Calculations on AgAu2In6Ni3 [R-3, #148] (biaxially strained by +3% in the (0001) plane) with DFT-HSE06 yield a density of states within about 0.4 eV of the Fermi energy of 0.373 states/eV per atom, an E(ε) − E(0) of 16.20 meV atom⁻¹ and an average in-plane stress (tensile positive) of 4.112 GPa.
Calculations on C3Si2Ta [I-4m2, #119] with optB88-vdW yield a mean atomic volume of 11.8 A^3/atom.
Calculations on Al2B6Ga [R-3m, #166] with r2SCAN+D4 yield a formation energy per atom of 0.10 eV per atom.
With PET-OMat-S (machine-learned potential), we obtain for Hg4Se2Te5Zn3 [R3m, #160] (remark: without LO-TO splitting) a highest-frequency Γ mode without LO–TO splitting of 200 cm^-1.
Calculations on La4O12Ti3 [R-3, #148] (biaxially strained by +1.2% in the (11-20) plane) with DFT-r2SCAN yield an ε(0) of 70.3.
With DFT (LDA), we obtain for GaInO2 [R-3m, #166] a density of states within about 0.4 eV of the Fermi energy of 0.044 states/eV per atom.
With LAK, we obtain for MgO2Zn [R3m, #160] a mean atomic volume of 12.1 A^3/atom.
Calculations on BCo [P63/mmc, #194] with DFT-HSE06 yield a min. optical phonon freq. at Γ (imag. as negative) of 283.5 cm^-1.
With DFT (LDA), we obtain for Mo2VC2 [R-3m] a mean atomic volume of 10.7 A^3/atom.
With DFT (LDA), we obtain for B4N2PAs [P3m1] (at 12 GPa) a mean atomic volume of 8.5 A^3/atom.
With DFT-r2SCAN, we obtain for V3Zn6Al2Ga [C2/m] (-1.5% biaxial strain in the (001) plane) (remark: without LO-TO splitting) a highest-frequency Γ mode without LO–TO splitting of 379 cm^-1.
Calculations on AuCuLiPSe4 [I-4, #82] (+0.5% uniaxial strain parallel to [001]) with PET-MAD-S 1.6 (machine-learned potential) (remark: without LO-TO splitting) yield a highest-frequency Γ mode without LO–TO splitting of 378 cm^-1.
Calculations on Al2Y [I4/mmm] (on the lattice of Mg2Y) with DFT-PBEsol yield a density of states within about 0.2 eV of the Fermi energy of 0.940 states/eV per atom, an avg. Fermi velocity v_F of 5.056 10⁵ m/s, a Drude plasma energy ħω_p averaged over directions of 5.975 eV, an in-plane Drude plasma frequency of 6.489 eV, a Drude ħω_p (c-axis component) of 4.783 eV and a ρ_0λ averaged over transport directions of 9.719 10⁻¹⁶ Ω m².
With r2SCAN+D3(BJ), we obtain for Hf2S3Se3Ti [P1, #1] (external pressure of 1.5 GPa) (remark: without LO-TO splitting) a highest-frequency Γ mode without LO–TO splitting of 327 cm^-1.
With SevenNet-0 (machine-learned potential), we obtain for LiGaSSe [I212121] (-2% biaxial strain in the (010) plane) a mean atomic volume of 21.8 A^3/atom.
Calculations on CaMgS2 [P4/mmm, #123] with DFT-PBEsol yield an ε(0) of 21.5.